{"compound": "2×1-reconstructed (100) face of silicon with one hydrogen atom chemisorbed on every dimer atom", "system": "band of the skeletal bend at N bonded to two C and Hf (mixed with the skeletal bend at Hf bonded to three N and Si; the 3rd highest in wavenumber of 3 such; 2 modes per cell) at the reacting site after the step Si-H* + Hf(NEt2)4 → Si-Hf(NEt2)3* + HNEt2, 1.2 nm² supercell", "method": "rev-vdW-DF2", "remark": "the product may have lower forms", "ω_harm (intensity-weighted mean) [1/cm]": 376}
{"compound": "hexagonal La2O3", "space_group": "P-3m1", "system": "Si on La's site next to a vacancy of O, charge +1, at a 4-fold site of O, C1 but nearly Cs symmetry, local vibrational mode: the 3rd highest of 3, mainly a stretch of O-Si", "method": "HSE06 at r²SCAN's lattice", "remark": "its lab check passed, but had no case like this", "harmonic wavenumber [1/cm]": 657}
{"compound": "α-cristobalite SiO₂(101) with a single-silanol density of 4.9 nm⁻²", "system": "band of the bend of CH bonded to two C and Mg (the 3rd highest in wavenumber of 4 such; 2 modes per cell) at the reacting site after the step O-SiMe3* + MgCp2 → O-Mg(C5H5)* + Si(C5H5)Me3 (earlier: SiMe3(NMe2) binds at O-H and loses NMe2 as HNMe2), 1.6 nm² supercell", "method": "PBEsol", "remark": "such values missed their lab check in r2SCAN+rVV10; the product may have lower forms", "ω_harm (intensity-weighted mean) [1/cm]": 852}
{"compound": "otherwise H-terminated Ge(110)", "system": "band of the rock of BH2 bonded to Ge (one mode per cell) at the reacting site after the step BH3(g) → BH2* + H* (at two bonded surface atoms (bare Ge and bare Ge)), 1.4 nm² supercell", "method": "rev-vdW-DF2", "remark": "the product may have lower forms", "harmonic wavenumber [1/cm]": 600}
{"compound": "β-Si3N4(0001) with 6.0 NH2 and 6.0 NH per nm²", "system": "band of the bend of CH bonded to two C and Hf (mixed with the C-C stretch of CH bonded to two C and Hf; C-C stretch of CH3 bonded to C; the highest in wavenumber of 5 such; one mode per cell) at the reacting site after the step N-H* + Hf(MeCp)2Me(OMe) → N-Hf(MeCp)2(OMe)* + CH4, 1.5 nm² cell", "method": "PBEsol", "remark": "such values missed their lab check in r2SCAN+rVV10; the product may have lower forms", "harmonic wavenumber [1/cm]": 1505}
{"compound": "amorphous InGaZnO₄ surface carrying 6.9 × 10¹⁴ OH/cm²", "system": "band of the Ga-O stretch of OH bonded to Ga (the lower in wavenumber of 2 such; one mode per cell) at the reacting site before the step O-H* + O-AlCl2* → (O)2AlCl* + HCl (earlier: AlCl3 monomer binds at O-H and loses Cl as HCl), 1.2 nm² supercell", "method": "rev-vdW-DF2", "remark": "such values missed their lab check in r2SCAN+rVV10; one small patch, and a learned potential made the glass; other bonds also changed, which the equation doesn't show", "harmonic wavenumber [1/cm]": 595}
{"compound": "cubic diamond (C)", "system": "defect pair of a C self-interstitial and S on a lattice site, charge +2, C1 symmetry, local vibrational mode: the highest of 3 found about its light atoms, mainly a stretch of C-C", "method": "PBEsol at r²SCAN's lattice", "harmonic wavenumber [1/cm]": 1816}
{"compound": "zinc-blende AlAs", "system": "defect pair of H in an interstitial position and C on the As site, charge 0, C3v symmetry, local vibrational mode: the 9th highest of 9, 2-fold degenerate, in a phonon gap", "method": "r2SCAN", "remark": "its lab check passed, but had no case like this", "harmonic wavenumber [1/cm]": 248, "harmonic wavenumber with deuterium substituted for the hydrogen atom of the defect [1/cm]": 244, "harmonic LVM frequency (defect carbon as ¹³C instead of ¹²C) [1/cm]": 246}